{"compound": "(311) Si2W surface", "space_group": "Fddd", "method": "r²SCAN", "work function [eV]": 4.56, "experiment": "Si2W (I4/mmm): work function 4.62 eV"}